Computed values

## monoclinic Na2Sc2SeTe3 (C2)
GGA-PBEsol results
CBM effective mass: 1.85 m0

## tetragonal KCaBN2 (I-4m2)
N12 results
CBM effective mass: 0.56 m0

## orthorhombic IrInS (Pmn21)
r²SCAN results
remark: doubtful
CBM effective mass: 1.83 m0

## monoclinic LuTaSe4 (P2/c)
HSE03 results
remark: doubtful
CBM effective mass: 1.13 m0

## tetragonal CaMgSe2 (P4/mmm)
GGA-PBEsol results
CBM effective mass: 0.28 m0

## orthorhombic SbGaO3 (Pcca)
GGA-PBEsol results
CBM effective mass: 0.35 m0

## orthorhombic Rb2NaAgTiSe4 (C222)
AM05 results
CBM effective mass: 1.28 m0

## BaAu2SiO3Se (P1)
r²SCAN+D3(BJ)-ATM results
CBM effective mass: 0.49 m0

## rhombohedral B5P3AsSb (R3m)
GFN1-xTB (tight binding) results
CBM effective mass: 0.43 m0

## rhombohedral CuScSi2O6 (R32)
optB86b-vdW results
CBM effective mass: 0.83 m0

## rhombohedral MgAl2HfO6 (R3)
GGA-PBEsol results
CBM effective mass: 0.62 m0

## tetragonal GaAl2P2Sb (I-4m2)
HLE17 results
remark: doubtful
CBM effective mass: 0.18 m0

## tetragonal CdZnSi2P4 (I-4)
GGA-PBEsol results
CBM effective mass: 0.46 m0

## triclinic Ga6AsP3Sb2 (P1)
r²SCAN results
remark: doubtful
CBM effective mass: 0.08 m0

## SrCaO2 (R-3m)
PBEsol+D3(BJ) results
CBM effective mass: 0.53 m0

## cubic CsRbNaAlH6 (F-43m)
GGA-PBEsol results
CBM effective mass: 0.38 m0

## rhombohedral RaBaSe2 (R-3m)
GGA-PBEsol results
CBM effective mass: 0.41 m0

## trigonal Li2BaCaAs2 (P-3m1)
r²SCAN+SOC results
CBM effective mass: 0.46 m0

## orthorhombic CdMg3Te4 (Pmm2)
GGA-PBEsol results
CBM effective mass: 0.15 m0

## orthorhombic MgHgTe2 (Pmn21)
LDA results
CBM effective mass: 0.05 m0

## triclinic Au2AsPSe8 (P1)
LDA results
CBM effective mass: 0.50 m0

## Cs5CuO2Te (P4/mmm)
LDA results
CBM effective mass: 0.46 m0

## monoclinic La2TeSeS (P2/m)
r²SCAN+D3(BJ) results
CBM effective mass: 0.61 m0

## rhombohedral CaAl2B2O7 (R32)
SCAN results
CBM effective mass: 0.54 m0

## tetragonal B2NP (P-4m2)
GGA-PBEsol results
remark: doubtful
CBM effective mass: 0.31 m0

## Ag5InF8 (I-4)
vdW-DF2 results
remark: doubtful: the gap is so narrow that the bands may be inverted
CBM effective mass: 0.41 m0

## cubic Li2SrOsO6 (Fm-3m)
GGA-PBEsol results
remark: doubtful
CBM effective mass: 0.72 m0

## monoclinic InGaP2O8 (C2)
r²SCAN+rVV10 results
CBM effective mass: 0.56 m0

## orthorhombic Cs2RbKH4 (Cmmm)
r²SCAN+D3(BJ) results
remark: doubtful
CBM effective mass: 0.51 m0

## InGaAlN3 (P63mc)
GGA-PBEsol results
CBM effective mass: 0.14 m0

## tetragonal Ca3ZnO4 (I4/mmm)
GGA-PBEsol results
CBM effective mass: 0.37 m0

## CsCu2F3 (Immm)
r²SCAN results
CBM effective mass: 0.62 m0